First-principles data

Q: What does rev-vdW-DF2 give for Sn2Si5C4Ge3 (R3m) (at 1 GPa)?
A: The DOS within ~0.4 eV of EF is 0.202 states/eV per atom.

Q: What does r²SCAN give for Sr6LiMgIn4 (C2/m) (-1% uniaxial strain along [100])?
A: The DOS within ~0.4 eV of EF is 0.669 states/eV per atom.

Task: estimate the HSE12s result for AgPtB (P-3m1) (-3% uniaxial deformation along [11-20], cell otherwise fixed) (remark: doubtful: the cells may differ in a second way, such as a distortion that only some of them made, so their differences needn't come from the stated change).
Answer: DOS within ~0.4 eV of EF 0.321 states/eV per atom

Q: What does rev-vdW-DF2 give for Ir3Rh3Pt2Al8 (Fmm2) (Fmm2 order with 43% unlike pairs)?
A: The DOS within ~0.4 eV of EF is 0.278 states/eV per atom.

Task: estimate the OFR2 result for Zr4CoNi3Ge4 (I-42m).
Answer: DOS within ~0.4 eV of EF 0.696 states/eV per atom

Q: What does DFT-LDA give for URuB4 (Cmmm) (+2% strain applied along the [001] axis)?
A: The DOS within ~0.4 eV of EF is 0.995 states/eV per atom.

Q: What does HSEsol give for CoRuCu10 (Cm) (Imm2-ordered)?
A: The DOS within ~0.4 eV of EF is 0.309 states/eV per atom, the spin polarisation near the Fermi level is 4.41 % and the largest on-site spin moment is 2.176 Bohr magnetons.

Task: estimate the r²SCAN result for V4CuTe8 (F-43m).
Answer: DOS within ~0.4 eV of EF 0.469 states/eV per atom, spin polarisation near the Fermi level 33.30 %, Hill shear modulus 23.33 GPa, polycrystalline Young's modulus (Hill) 60.73 GPa, C11 83.13 GPa and C12 34.95 GPa

Task: estimate the vdW-DF2 result for Ag3Rh3Ir6Al4 (Cm) (pressurized to 2 GPa).
Answer: DOS within ~0.4 eV of EF 0.851 states/eV per atom

Q: What does MS-B86bl give for Nb2SeS (Cm) (biaxially strained by +2% in the (001) plane, cell otherwise fixed)?
A: The DOS within ~0.4 eV of EF is 0.669 states/eV per atom.

Q: What does OFR2 give for VFe5S8 (Pm)?
A: The DOS within ~0.4 eV of EF is 0.730 states/eV per atom.

Q: What does DFT-LDA give for Cd6SnS3Se4 (Cm)?
A: The DOS within ~0.4 eV of EF is 0.083 states/eV per atom.

Q: What does DFT-LDA give for MgAg2TeSe4 (Imma) (biaxially strained by +1% in the (010) plane) (remark: doubtful: the k-mesh, or the interpolation on it, may be too coarse)?
A: The DOS within ~0.4 eV of EF is 0.338 states/eV per atom.

Q: What does rev-vdW-DF2 give for WTaRe2Te8 (Imm2) (remark: doubtful: the average over energy may be far from the value at the Fermi level itself, and can even change the other way)?
A: The DOS within ~0.4 eV of EF is 0.600 states/eV per atom.

Task: estimate the r²SCAN result for La2Pt8P (Amm2) (+2.4% uniaxial deformation along [100], cell otherwise fixed).
Answer: DOS within ~0.4 eV of EF 0.445 states/eV per atom, energy relative to the unstrained structure 8.955 meV per atom and uniaxial stress (tension positive) 6.231 GPa

Task: estimate the r2SCAN-L result for Pt10CdIn (Cmmm) (biaxially strained by +1.6% in the (001) plane).
Answer: DOS within ~0.4 eV of EF 0.856 states/eV per atom

Task: estimate the HSE result for Cu6AgAuZn4 (I4/mmm).
Answer: DOS within ~0.4 eV of EF 0.223 states/eV per atom

Q: What does GGA-PBEsol give for NbRu2Al (P4/mmm) (ordering with P4/mmm symmetry, 67% of pairs unlike)?
A: The DOS within ~0.4 eV of EF is 0.230 states/eV per atom and the relative energy vs. Fm-3m ordering is 59.41 meV per atom.

Q: What does HSE give for La3Rh2ZnGa2 (Imm2)?
A: The DOS within ~0.4 eV of EF is 0.609 states/eV per atom.

Q: What does rev-vdW-DF2 give for Hf3Nb3Ru4Ir2 (P4/mmm)?
A: The DOS within ~0.4 eV of EF is 0.984 states/eV per atom.

Task: estimate the GGA-PBEsol result for Ta3WB4 (Cm) (Imm2-ordered).
Answer: DOS within ~0.4 eV of EF 0.277 states/eV per atom and relative energy vs. Cm ordering 1.816 meV per atom

Q: What does GGA-PBEsol give for Hf3Co8Au (R3m)?
A: The DOS within ~0.4 eV of EF is 1.302 states/eV per atom, the spin polarisation near the Fermi level is -39.69 % and the largest on-site spin moment is 0.919 Bohr magnetons.

Task: estimate the r²SCAN result for CoRu6Cu5 (Immm).
Answer: DOS within ~0.4 eV of EF 1.177 states/eV per atom

Q: What does GGA-PBEsol give for SrLaCu2Ge12 (I4/mmm)?
A: The DOS within ~0.4 eV of EF is 0.448 states/eV per atom.